Calculated properties

La3Cu4Sb4O2 (space group I4/mmm) was studied in r²SCAN, where its lanthanum 5d occupation number per atom equals 1.7, its La 5d-band center vs. EF (occupied states) equals -3.43 eV, its lanthanum 4f occupation number per atom equals 0.2, its La 4f-band center vs. EF (occupied states) equals -2.55 eV, its copper 3d occupation number per atom equals 9.8 and its Cu 3d-band center vs. EF (occupied states) equals -3.22 eV.